Simulation summary

- Fe4Co3 [R-3m]: r²SCAN (remark: metallic, and in good metals electrons carry most of the heat) ratio of bulk modulus to shear modulus 1.84, longitudinal speed of sound 6.37 km/s, transverse sound velocity 3.58 km/s, average sound velocity 3.98 km/s, Debye characteristic temperature 527 K, minimum lattice thermal conductivity κ_min 1.5 W/m·K